DFT results

[PBE] ThSbTe (space group Immm): volume per atom = 32.4 A^3/atom
[r2SCAN+D4] P2Se2S (space group P1): volume per atom = 25.4 A^3/atom
[r2SCAN] Na2CuAlAs2 (space group Ibam): ΔE_f = -0.56 eV per atom
[r2SCAN+D4] I-Cu2MoS4 (space group I-42m): magnetic moment = 0.00 Bohr magnetons per atom
[HSE06] LiIn(CO3)2 (space group C2/c): magnetic moment = 0.00 Bohr magnetons per atom
[r2SCAN+rVV10] Ge3(BO3)2 (space group R-3c): density = 3.85 g/cm^3, decomposition energy ΔE_d (compound minus competing phases) = 294 meV/atom, cohesion energy = 5.47 eV per atom
[r2SCAN+rVV10] calcium bromide (CaBr2) (space group R-3m): magnetic moment = 0.00 Bohr magnetons per atom
[HSE06+D3] Na3Li3Te2F2 (space group R-3m): computed E_g (direct) = 3.92 eV, density = 3.91 g/cm^3, decomposition energy ΔE_d (compound minus competing phases) = 75 meV/atom